{"compound": "polar orthorhombic ZrO2 (space group 29) with cation-site Sr at 6.25% and compensating O vacancies on 3.12% of the O sublattice", "system": "ε = -2% (biaxial), (001) film, Zr30Sr2O62 SQS supercell, uniform P reversal, oxygen moving across the cation planes via a Pbcm structure", "method": "HSE06 on r2SCAN+rVV10 geometries", "calculated band gap (at the transition state) [eV]": 4.7}